formula	space group	system	functional	result
Ba4HfBi4	P-43n	-	r²SCAN+rVV10	density 6.70 g/cm³; energy above competing phases 1 meV/atom; cohesive energy 3.87 eV/atom
IrAg12Au7Zn8	R3m	(01-15) surface	r2SCAN	surface energy 0.90 J/m²
LuMoS24Sc22Se24	P1	-	HSEsol	density 4.35 g/cm³; energy above competing phases 78 meV/atom
LaMg2Ru (021) surface	Cmcm	-	r2SCAN	work function 2.85 eV